With r2SCAN+rVV10, we obtain for RbTlCl2F2 in Cmcm an effective electron mass in the b direction of 0.45 m₀, an electron effective mass along a of 0.68 m₀ and an effective electron mass in the c direction of 0.91 m₀.

Calculations on As1 Bi1 Cs2 Li4 in #25 with r2SCAN+rVV10 yield an effective electron mass in the b direction of 0.21 m₀, an effective electron mass in the c direction of 0.22 m₀ and an electron effective mass along a of 0.29 m₀.

Calculations on Mg2 O8 Te3 in #15 with r2SCAN yield an electron effective mass at 4° from the a axis of 1.4 m₀, an effective electron mass in the b direction of 2.0 m₀ and an electron effective mass in a direction tilted 4 degrees from the perpendicular to the ab plane of 5.6 m₀.

Calculations on Mn1 O4 Sn1 Zn1 in #74 with r2SCAN+U yield an electron effective mass along a of 0.27 m₀, an effective electron mass in the c direction of 0.28 m₀ and an effective electron mass in the b direction of 0.28 m₀.

Calculations on Mg14CoMnO16 in Pmmm with r2SCAN+U yield an effective electron mass in the c direction of 46 m₀.

With r2SCAN+rVV10, we obtain for Al2 Br8 Ga1 Rb1 in #148 a m_n* parallel to the (001) plane of 0.44 m₀ and an effective electron mass in the c direction of 0.94 m₀.

Calculations on F4 O2 Rh1 in #2 with r2SCAN+rVV10 yield an electron mass 2° off the [10−1] direction of 1.8 m₀, an electron effective mass at 26° from the a axis of 26 m₀ and an electron effective mass at 16° from the normal to the ac plane of 41 m₀.

With r2SCAN, we obtain for Ba1 F6 Sn1 Zn1 in #143 a m_n* parallel to the (001) plane of 0.73 m₀ and an effective electron mass in the c direction of 1.2 m₀.

Calculations on SrTiH5 in Pnma with r2SCAN yield an electron effective mass along a of 2.9 m₀, an effective electron mass in the b direction of 17 m₀ and an effective electron mass in the c direction of 20 m₀.

With r2SCAN+rVV10, we obtain for Tl4Dy3TmS8 in R-3m a m_n* parallel to the (001) plane of 1.2 m₀ and an effective electron mass in the c direction of 0.68 m₀.

Calculations on NaBS2 in R-3c with r2SCAN yield a m_n* parallel to the (001) plane of 2.1 m₀ and an effective electron mass in the c direction of 3.9 m₀.

With r2SCAN+U, we obtain for F6 Li2 Mg1 Mn1 in #146 a m_n* parallel to the (001) plane of 0.61 m₀ and an effective electron mass in the c direction of 0.60 m₀.

With r2SCAN+U, we obtain for O8 Rb3 V3 in #164 a m_n* parallel to the (001) plane of 37 m₀.

With r2SCAN+U+rVV10, we obtain for F5 Mn1 in #4 an effective electron mass in the b direction of 3.8 m₀ and an electron effective mass along a of 6.4 m₀.

Calculations on Cs1 Ni1 O8 Se2 in #148 with r2SCAN+U yield a m_n* parallel to the (001) plane of 5.8 m₀.

Calculations on Cs1 K2 O6 in #191 with r2SCAN yield a m_n* parallel to the (001) plane of 2.3 m₀.

With r2SCAN, we obtain for F5 Sr1 Y1 in #123 a m_n* parallel to the (001) plane of 1.2 m₀ and an effective electron mass in the c direction of 1.4 m₀.

With r2SCAN+U+rVV10, we obtain for Br9 Mo2 Rb3 in #194 a m_n* parallel to the (001) plane of 1.5 m₀ and an effective electron mass in the c direction of 26 m₀.

Calculations on SrCaPI in R3m with r2SCAN+rVV10 yield a m_n* parallel to the (001) plane of 0.44 m₀ and an effective electron mass in the c direction of 0.48 m₀.

Calculations on 6H-zinc(II) selenide in #186 with r2SCAN yield a m_n* parallel to the (001) plane of 0.14 m₀ and an effective electron mass in the c direction of 0.13 m₀. Experiment gives ZnSe (cubic, F-43m) an electron mass of 0.16 m_e. Experiment gives ZnSe (zincblende, F-43m) an electron mass of 0.14 m_e (300 K).

Calculations on Ba1 Be1 O2 in #152 with r2SCAN yield a m_n* parallel to the (001) plane of 2.0 m₀ and an effective electron mass in the c direction of 4.5 m₀.

Calculations on Al1 Cu1 Mg14 O16 in #47 with r2SCAN yield an electron effective mass along a of 0.37 m₀, an effective electron mass in the b direction of 0.38 m₀ and an effective electron mass in the c direction of 0.41 m₀.

With r2SCAN, we obtain for sodium zinc diphosphate in #136 a m_n* parallel to the (001) plane of 0.46 m₀ and an effective electron mass in the c direction of 0.60 m₀.

With r2SCAN+rVV10, we obtain for C26H38N2 in P-1 an electron effective mass at 14° from the a axis of 1.9 m₀ and an electron mass 15° off the [110] direction of 3.0 m₀.